First-principles data

C14 Laves phase Re₂Sc (0001) surface, terminated by a half-occupied layer of Re, with Sc beneath by r2SCAN => E_vac − EF 2.93 eV
tetragonal Ba₇Bi₂O₂Sn (1 0 3) surface (I4/mmm, no. 139), Sn-terminated, with Ba beneath by r2SCAN+rVV10 => E_vac − EF 2.38 eV
tetragonal B₂Fe₄MnSi (0 0 1) surface (I4/mcm, no. 140), Si-terminated, with 2 Fe beneath by r2SCAN => E_vac − EF 4.86 eV
hexagonal Bi₃Ca₅O₁₂ (0001) surface (P-62m, no. 189), Bi₃O₆-terminated, with Ca₅O₆ beneath by r2SCAN => E_vac − EF 5.40 eV
ScAg2Al (Fm-3m), (110) surface, ending in ScAg2Al over ScAg2Al by r2SCAN => E_vac − EF 3.97 eV
hexagonal CuNi₃ (10-11) surface (P-6m2, no. 187), Cu-terminated, with Ni beneath by r2SCAN => E_vac − EF 4.75 eV
perovskite samarium nickelate (0 1 0) surface (Pnma, no. 62), SmO-terminated, with O beneath by r2SCAN => E_vac − EF 3.00 eV
tetragonal As₄Ba₂Fe₂OTi₂ (0 0 1) surface (I4/mmm, no. 139), terminated by a half-occupied layer of Ba, with As and 2 Fe beneath by r2SCAN => E_vac − EF 1.05 eV
cubic Al₁₄Mg₁₃ (2 1 1) surface (Im-3m, no. 229), terminated by MgAl (out of MgAl₃), with Al, Mg₂Al₂, 2 Al (out of MgAl₃) and 2 Mg beneath by r2SCAN => E_vac − EF 3.82 eV
EuSn3 (Pm-3m), (100) surface, ending in half a plane of EuSn over 2 Sn by r2SCAN => E_vac − EF 2.72 eV
orthorhombic Ag₃Ba₄Ga (0 1 0) surface (Pmm2, no. 25), Ba₂Ag₂-terminated, with Ba₂AgGa beneath by r2SCAN => E_vac − EF 2.37 eV
TaIrSi (Pnma), (001) surface, ending in Ir over Si by r2SCAN => E_vac − EF 4.57 eV